Calculations on C₇H₅FO₂ [P2₁, monoclinic] with rVV10 (remark: doubtful) yield a hole mass (harmonic mean over directions) of 3.631 m_e.
Calculations on Al₈N₄AsP₃ [Cm, monoclinic] (under uniaxial strain of +1.5% in the [010] direction) with OFR2 yield an energy relative to the unstrained cell of 2.156 meV/atom and a uniaxial stress, positive in tension of 2.833 GPa.